Within HSE06 (relaxed in HSE06), oxygen vacancy in amorphous In–Ga–O (In:Ga = 1:5) (sample #7 (180 atoms), Fermi level at the CBM, relative to ½O₂) (remark: a learned potential made the glass; not checked against measurements) is found to have an E_form,min + E_mig (long-range), charge +2 of 4.25 eV.